Calculations on tetragonal Sc2Ti2O5S2 (I4/mmm) with r2SCAN meta-GGA yield a Sc 3d orbital occupancy per atom of 1.4, an occupied Sc 3d band center relative to the valence band maximum of -3.10 eV, a Ti 3d orbital occupancy per atom of 2.0, an occupied Ti 3d band center relative to the valence band maximum of -5.46 eV, an O 2p orbital occupancy per atom of 4.9 and an occupied O 2p band center relative to the valence band maximum of -4.62 eV. Calculations on tetragonal Mn2Pd3 intermetallic (I4/mmm) with r2SCAN meta-GGA yield a bulk modulus K of 147 GPa.